Simulation summary

When K2LiAs in R3m is calculated with r2SCAN, the mean electron mass is 0.18 m_e.
We ran r2SCAN on BaSrScSbO6 in F-43m and found that its mean electron mass is 0.57 m_e.
When Na3AuC4N4 in R3c is calculated with PBEsol (remark: doubtful: two programs disagree under PBEsol), the mean electron mass is 4.50 m_e.
When InScAl6N8 in P3m1 is calculated with WC, the mean electron mass is 0.46 m_e.
We ran r2SCAN+D4 on MgInAlS4 in I-4 and found that its mean electron mass is 0.32 m_e.
We ran LDA on Hg2Br3I in Cm and found that its mean electron mass is 0.27 m_e.
We ran TASK on Pb3GeO6 in R-3 and found that its mean electron mass is 2.93 m_e.
We ran LDA on MgPtO3 in Cmcm and found that its mean electron mass is 1.16 m_e.
When AlGaV2O8 in Cm is calculated with WC (remark: doubtful), the mean electron mass is 1.98 m_e.
We ran r2SCAN+D3(BJ) on CaCdF2Cl2 in P2/m and found that its mean electron mass is 0.51 m_e.
We ran r2SCAN on Mg2Cd3STe4 in R3m and found that its mean electron mass is 0.15 m_e.
We ran LDA on KLi2P in R3m and found that its mean electron mass is 0.18 m_e.
When KLiIn2Se4 in I-4 is calculated with r2SCAN, the mean electron mass is 0.27 m_e.
We ran PBEsol on Sc2InGa2N5 in C2/m and found that its mean electron mass is 0.54 m_e.
When CsRbAlInO4 in P2/m is calculated with mTASK, the mean electron mass is 0.41 m_e.
When scandium oxysulphide in P-3m1 is calculated with TM, the mean electron mass is 0.82 m_e.
When Rb2InBiBr5Cl in P1 is calculated with PBEsol, the mean electron mass is 0.34 m_e.
We ran mBJ on Zn4SbPN6 in Cm and found that its mean electron mass is 0.29 m_e.
When CdHg2ZnTe4 in Pmm2 is calculated with HSE06, the mean electron mass is 0.06 m_e.
We ran MVS on Y2SSe2 in Immm and found that its mean electron mass is 0.47 m_e.
When Ba2Ca4HfO8 in I4/mmm is calculated with r2SCAN, the mean electron mass is 0.62 m_e.
When Ca2CdZnSe4 in Amm2 is calculated with rMGGAC, the mean electron mass is 0.26 m_e.
When Li2InAlSe2S2 in C2 is calculated with r2SCAN+D3(BJ)-ATM, the mean electron mass is 0.26 m_e.
When RbAgS in P-6m2 is calculated with r2SCAN, the mean electron mass is 0.13 m_e.
We ran mBEEF on Cd2PbS2Te in Imm2 and found that its mean electron mass is 0.49 m_e.
When AgHg2GaS4 in I-42m is calculated with r2SCAN+D3(BJ), the mean electron mass is 0.09 m_e.
When Pt4Sn3SiS4 in P1 is calculated with r2SCAN, the mean electron mass is 0.23 m_e.
We ran MS-PBEl on CsRbHfBr4I2 in Cm (remark: doubtful) and found that its mean electron mass is 1.98 m_e.
We ran optB88-vdW on LiZn2GaS4 in I-42m and found that its mean electron mass is 0.22 m_e.
When AgInI4 in I-4 is calculated with SCAN+rVV10, the mean electron mass is 0.41 m_e.
We ran vdW-DF-C09 on AuBiW2O8 in P-1 (remark: doubtful) and found that its mean electron mass is 1.26 m_e.
When Sr4CaTe5 in I4/mmm is calculated with r2SCAN (remark: doubtful), the mean electron mass is 0.36 m_e.